Calculated properties

Compound, System, Theory, Remark, EB(Ru 3d5/2) − EB(substrate Ru 3d5/2) [eV]
pristine RuAl (110) facet, "surface Ru atom (bonded to H, 6 Al and 4 Ru, and to C of the adsorbate; 0.1 Å above the adsorbate-free surface's top heavy atom; one of 2 alike) beside reacted GaMe3 (split into CH3Ga (on Ru), CH3 (on Ru) and CH3 (on Al and Ru)), at a coverage of 1.00/nm²", PBEsol ΔSCF on r2SCAN+rVV10 geometries, "its lab check passed, but had no case like this; other products may be lower", 0.10